DFT results

α-cristobalite SiO2(101) with 4.9 single silanols per nm², band of the O-H stretch of weakly hydrogen-bonded OH bonded to Si (the lower in wavenumber of 2 such; one mode per cell) at the reacting site after the step O-SiMe3* + [AlMe2(OiPr)]2 → O-Al2Me3(OiPr)2* + SiMe4 (earlier: SiMe3(NMe2) binds at O-H and loses NMe2 as HNMe2), 1.6 nm² cell by GGA-PBEsol (remark: the product may have lower forms) → average interatomic distance in the bonds that stretch 0.981 Å
the reaction Al(CH3)3* → Al(CH3)2* + CH3* on Al/Ni-terminated NiAl(110) precovered with 5.3 CH3 per nm², 0.94 nm² cell by optB88-vdW//rev-vdW-DF2 (remark: this method puts whole depositions too far uphill) → reaction energy E_rxn, non-interacting separate adsorbates -0.16 eV
a-C:H (36 at.% H, C96H54), reaction C=C + HCl → C(Cl)-CH of one molecule with one C=C bond, at one 1.37 Å bond picked for a low product, with the attacked C bonded to 1 H and 2 C, and the double bond's other C to 3 C at angles of 108° and 127° to the bond by r2SCAN+rVV10 (remark: the glass is a bond-switching model; other bonds change too; the molecule is no longer intact at the start) → ZPE correction to the energy of the reactant complex (relative to the isolated molecule and pristine glass) 0.13 eV
an extra Mn atom in organosilicate glass (SiCOH) with one methyl group to each Si, mean over cells' lowest sites by r2SCAN+rVV10 on r2SCAN geometries (remark: not checked against measurements; the glass is a bond-switching model) → (+2/+1) charge transition level above the VBM 2.45 eV, (+1/0) charge transition level above the VBM 2.85 eV
phosphorus at the Σ5 (001) twist grain boundary in face-centered cubic rhodium, solute swapped for a Rh atom 1.1 Å from the plane of the boundary, one per 0.72 nm² of boundary area by r²SCAN (remark: this method missed its lab check) → segregation energy ΔE_seg from a bulk Rh substitutional site (negative if bound) -1.25 eV
hydroxylated m-ZrO2(-111) at a bridging OH coverage of 4.5 nm⁻², F atom (bonded to Cl; accepting an H bond from O) of intact adsorbed ClF3, θ = 0.75 nm⁻² by HSE06 ΔSCF on r2SCAN+rVV10 geometries (remark: not checked against measurements; at best metastable, as a reacted form is lower; less sure, as electrons probably drifted into a level that the hole pulls down) → shift in fluorine 1s binding energy from that of fluorine bonded to chlorine at a distance of 1.71 Å in ClF3 vapour -2.20 eV
a-In–Ga–Zn–O with cation ratio In:Ga:Zn = 3:2:1, O atom (bonded to 2 In and 1 Ga; 2.98 Å from the defect) at an O vacancy (charge 0; the missing O was bonded to 1 In, 1 Ga and 1 Zn; nearest metals Zn at 1.5 Å, Ga at 1.7 Å, In at 2.5 Å, In at 3.1 Å and Ga at 3.4 Å) by r²SCAN (remark: not checked against measurements; a learned potential made the glass; with the core hole its sign may differ) → initial-state chemical shift of the O 1s binding energy from its mean in the defect-free film 0.27 eV, initial-state contribution to the O 1s binding energy shift, referenced to the same atom with no defect present -0.08 eV
m-HfO2(-111) + 1.5 HF nm⁻² (added to the bare surface), recoil ejection of F from the surface, T = 0 K, cell area A = 1.31 nm², E_recoil = 8.014 eV, outward and ⊥ surface, F bound to 1 surface Hf, height −0.07 Å relative to the topmost atom, single trajectory by r2SCAN molecular dynamics → upward displacement of the F atom at 6.14 fs 0.54 Å, upward displacement of the F atom at 12.94 fs 1.07 Å, upward displacement of the F atom at 19.26 fs 1.52 Å, upward displacement of the F atom at 27.61 fs 2.05 Å, upward displacement of the F atom at 36.56 fs 2.58 Å, upward displacement of the F atom at 45.56 fs 3.07 Å